According to r²SCAN, monoclinic Cu2SiS3 has a shortest distance from Si to its first shell of neighbours of 2.098 Å and a longest distance from Si to its first shell of neighbours of 2.247 Å. At the r²SCAN level, Si2GeSn in Cm shows a shortest distance from Si to its first shell of neighbours of 2.365 Å and a longest distance from Si to its first shell of neighbours of 2.578 Å. At the r²SCAN level, monoclinic SiGeO4 in Cc, #9 (+1.6% (001) biaxial strain, out-of-plane dimension fixed) shows a shortest distance from Si to its first shell of neighbours of 1.619 Å. According to HSE, monoclinic SiO2 in C2, #5 has a shortest distance from Si to its first shell of neighbours of 1.607 Å and a longest distance from Si to its first shell of neighbours of 1.610 Å.